DFT results

Σ11(113) copper grain boundary containing an interstitial carbon impurity at site 2
functional: LDA (SIESTA, on a learned potential's structure, single-ζ)
area-specific resistance (ASR): 0.82 fΩ m²

Σ11(113) GB in copper
functional: LDA (CP2K, on a learned potential's structure, mesh ang: 28, transmission mesh ang: 130)
area-specific resistance (ASR): 0.061 fΩ m²

(11-24) Ru GB with C solute in interstitial void 3
functional: r²SCAN (CP2K, on a learned potential's structure, transmission mesh ang: 130)
area-specific resistance (ASR): 0.646 fΩ m²

Σ = 3 (111) boundary in elemental molybdenum
functional: LDA (SIESTA, on a learned potential's structure, single-ζ)
area-specific resistance (ASR): 0.702 fΩ m²

a (11-22) grain boundary in Ru
functional: LDA (CP2K, on a learned potential's structure, mesh ang: 28, transmission mesh ang: 130)
area-specific resistance (ASR): 0.395 fΩ m²

Σ3(111) GB in Cu with a vacancy at the large-volume site and S substituting for Cu at the small-volume site, in a 3× supercell
functional: LDA (SIESTA, unrelaxed, basis: single-ζ polarised, mesh ang: 24, reach ang: 9, transmission mesh ang: 90)
area-specific resistance (ASR): 0.829 fΩ m²

Cu Σ7(123) GB + O_Cu (roomy site) + vacancy (tight site)
functional: LDA (CP2K, on a learned potential's structure)
area-specific resistance (ASR): 0.716 fΩ m²